Simulation summary

[HSE06 (relaxed in HSE06)] an O vacancy holding two H in amorphous In-Ga-Zn oxide (In:Ga:Zn = 2:1:1), mean over sites (remark: a learned potential made the glass; not checked against measurements): lowest single-hop barrier (charge 0, H moves among the metals) = 0.54 eV, lowest single-hop barrier (charge 0, from two H on metals to one H on metal and a hydroxyl) = 1.00 eV
[r2SCAN] hexagonal AlTa2C (P6_3/mmc), migration of the H interstitial, highest saddle point along the three-dimensional migration path, H with 1 C in its first coordination shell: shortest H-C distance = 1.16 Å, distance of H from the nearest ideal C site = 1.08 Å, length of H's hop = 4.23 Å
[r2SCAN+rVV10] clean (0001) facet of Ru, reaction Hf(MeCp)2Me(OMe) → Hf(MeCp)2(OMe)* + Me* (Hf(MeCp)2Me(OMe) = methoxo(methyl)bis(methylcyclopentadienyl)hafnium) at a full inhibitor layer of (dimethylamino)trimethylsilane (bound by SiMe3(NMe2) → SiC5H14N* + ½ H2; 1.9 per nm²), 1.57 nm² of surface per supercell (remark: not checked against measurements; from a constrained structure, not a true saddle; the inhibitors move aside, over an unknown barrier; the top may be a constrained point on the way into the layer): transition-state energy (relative to the separated reactants) = 0.52 eV, activation barrier (from the adsorbed state) = 1.21 eV, shift of the transition-state energy by the inhibitor (inhibited less uninhibited surface, each at its best site) = 2.23 eV
[LAK with a full core hole on r2SCAN geometries] amorphous In2O3, O atom (neighbours In at 2.04 Å (which has 5 O), In at 2.05 Å (5 O), In at 2.14 Å (5 O)), no defects, quench #2, broadening = 1 eV, energy calibrated to expt. ZnO peak (remark: such values missed their lab check; a learned potential made the glass): onset of the O K-edge absorption (where the cross-section reaches 0.25 Mb) = 531.29 eV, centroid of the O K-edge absorption (over 528 to 548 eV) = 538.14 eV, peak energy of the O K-edge absorption (1st of 3 peaks) = 532.9 eV, peak energy of the O K-edge absorption (2nd of 3 peaks) = 536.4 eV, peak energy of the O K-edge absorption (3rd of 3 peaks) = 539.7 eV